First-principles data

monoclinic K3RbPd2O4 in Cm; DFT-PBEsol (remark: doubtful); electron effective mass m* 2.67 m_0
monoclinic BaSrSn2Te4 in P2/m; rev-vdW-DF2; electron effective mass m* 0.20 m_0
tetragonal Fr2CsScF6 in I4/m; EV93; electron effective mass m* 0.44 m_0
rhombohedral Na2ScO6Br in R-3; DFT-r2SCAN (remark: doubtful: two programs disagree under PBEsol); electron effective mass m* 0.81 m_0
Ca2CdZnO4 in I-42m; DFT-HSE06; electron effective mass m* 0.34 m_0
rhombohedral HgGa4P4S in R3m; DFT-PBEsol; electron effective mass m* 0.10 m_0
Na3TaSe2Po2 in Fmm2; mTASK; electron effective mass m* 1.15 m_0
tetragonal Ag2CdO4 in I41/a; DFT (LDA); electron effective mass m* 2.77 m_0
Mg2Cd2HgSe5 in Imm2; DFT (LDA); electron effective mass m* 0.08 m_0
orthorhombic Rb2PdF3I in Amm2; optB88-vdW; electron effective mass m* 0.98 m_0
Al4PAsSb2 in P3m1; rev-vdW-DF2; electron effective mass m* 0.20 m_0
Sn2PtS3Se3 in P3m1; HSE06+D3(BJ); electron effective mass m* 0.38 m_0